Cu at the Σ5 (310)[001] symmetric tilt grain boundary of Rh (fcc), 1.09 solute atoms per nm²
functional: DFT (r2SCAN)
remark: this method missed its lab check
E_seg at the most stable site (reference: most stable site in bulk Rh, negative = bound): -0.17 eV

O diffusion along the coincidence interface of Rh(111) with Ta-terminated WC-type TaN(0001), matched at 16:13 surface cells, rotated by 13.9°, TaN strained by 1.5% and 1.5%
functional: DFT (PBEsol)
remark: the same calculation in r2SCAN missed its lab check; an idealized interface
segregation energy relative to the most stable site in bulk Rh (negative = favourable): -3.65 eV

C diffusion along the coincidence interface of Rh(111) with Si-terminated 3C-SiC(111), matched at 4:3 surface cells, rotated by 30°, SiC strained by 0.7% and 0.7%
functional: DFT (PBEsol)
remark: the same calculation in r2SCAN missed its lab check; an idealized interface
segregation energy relative to the most stable site in bulk Rh (negative = favourable): -0.36 eV

N diffusion along the coincidence interface of Rh(111) with Ti-terminated TiN(111), matched at 16:13 surface cells, rotated by 13.9°, TiN strained by -0.4% and -0.4%
functional: DFT (r2SCAN)
remark: this method missed its lab check; an idealized interface
segregation energy relative to the most stable site in bulk Rh (negative = favourable): -2.04 eV